Task: estimate the PBE result for HfSiO$_4$ (P2$_1$/m).
Answer: mean bond length between the Si site and its 5 nearest neighbours 1.749 angstrom

Task: estimate the PBEsol result for SiWO5 (Pm).
Answer: mean bond length between the Si site and its 5 nearest neighbours 1.738 angstrom